Computed values

We ran r²SCAN on the vacancy–vacancy complex (Vac_O–Vac_Si) in zircon (ZrSiO₄) (charge-state-specific ground-state geometry) (remark: the supercell may bias an open shell's anisotropy; not checked against measurements) and found that its lowest principal value of the elastic dipole (positive if it expands the crystal) (charge -3, Fermi level at the valence band top) is 9.7 eV, its middle principal value of the elastic dipole (positive if it expands the crystal) (charge -3, Fermi level at the valence band top) is 10.3 eV and its highest principal value of the elastic dipole (positive if it expands the crystal) (charge -3, Fermi level at the valence band top) is 19.9 eV.
When antipolar orthorhombic (Pbca) ZrO2 with Gd on 6.25% of the cation sites and compensating vacancies on 1.56% of the O sites (clamped to the polar phase's (001) plane at -2% biaxial strain, in its own lowest orientation, one quasi-random Zr30Gd2O63 cell) is calculated with LDA (remark: not checked against measurements), the shortest edge of the pseudocubic cell is 4.942 Å, the middle edge of the pseudocubic cell is 5.111 Å and the longest edge of the pseudocubic cell is 5.236 Å.
We ran PBEsol ΔSCF on r²SCAN+rVV10 geometries on a C atom (bonded to 3 H and Al; one of 2 alike) of intact adsorbed AlMe2Cl on clean MgO(100) surface (adsorbed at an areal density of 0.71/nm²) (remark: its lab check passed, but had no case like this) and found that its core-level C 1s binding energy (from the vacuum level of the adsorbate-free surface, calibrated to one measured line) is 287.95 eV.
We ran HSE06//r²SCAN+rVV10 on the reaction HF(g) → HF(surface, split or whole) on initially clean α-MoO₃(010) surface after adsorption of 5.4 HF molecules per nm² (1.29 nm² surface cell) (remark: not checked against measurements; a rebuilt layer, which a real surface needn't reach; the slab may be too thin) and found that its mean reaction energy (from zero up to this coverage) is -0.34 eV and its mean reaction energy (from 3.1 per nm² up to this coverage) is -0.42 eV.
When an O atom (bonded to 1 In, 1 Ga and 1 Zn; to 1 In, 1 Ga and 2 Zn without the defect; 3.39 Å from the defect) at an O vacancy (charge 0; the missing O was bonded to 1 In, 1 Ga and 2 Zn; nearest metals Zn at 1.7 Å, Ga at 1.8 Å, Zn at 2.3 Å, In at 2.4 Å and Zn at 2.9 Å) in amorphous InGaZnO₄ cooled from the melt at 3 K/ps is calculated with HSE06 on r²SCAN geometries (remark: such values missed their lab check; a learned potential made the glass), the quadrupole coupling C_Q of ¹⁷O is 4.74 MHz.
When the H–O complex (Hᵢ–Oᵢ) in β-gallium oxide (charge-state-specific ground-state geometry) is calculated with DD-r²SCAN (remark: the pair may not be bound; not checked against measurements), the transition level above valence band (+2/+1) is 1.51 eV, the pressure coefficient of the transition level's height above the valence band (+2/+1) is -8 meV/GPa and the pressure coefficient of the transition level's depth below the conduction band (+2/+1) is 53 meV/GPa.
When a single Ru adatom at a square-microfaceted A step of Ru(0001) whose edge has Sb in every third site is calculated with GGA-PBEsol (remark: the same calculation in r2SCAN+rVV10 missed its lab check on barriers; the adatom is metastable, as it's lower once it enters or rearranges the surface; functionals disagree on its spin; the added element's arrangement is assumed), the hopping barrier on the upper terrace is 0.750 eV, the hopping barrier along the step's foot is 1.664 eV, the barrier for descending the step by a hop, from its upper edge is 1.055 eV, the Ehrlich-Schwoebel barrier by a hop (descent saddle less terrace saddle) is 0.611 eV, the barrier for descending the step by exchange, from its upper edge is 0.374 eV and the Ehrlich-Schwoebel barrier by exchange (descent saddle less terrace saddle) is -0.070 eV.
We ran transition-state theory on ωB97M-V//r²SCAN+rVV10 on (1-ethyl-1,4-cyclohexadiene)(ethylbenzene)ruthenium adsorbed on a full inhibitor layer of acetic acid (bound by AcOH + OH* → C2H3O2* + H2O; 0.7 per nm²) on methyl-functionalized amorphous SiO₂ (model of SiOCH) with 2.8 Si-CH₃/nm² and 1.4 OH/nm² (1.45 nm² surface unit cell, gas-phase pressure of 10 Pa) (remark: not checked against measurements; crowded by its periodic images; one patch of a glass that a learned potential made; the slab may have a lower form; with estimated vibrations) and found that its log10 of the equilibrium fractional coverage by the intact molecule, ignoring reactions (250 °C) is -7.4.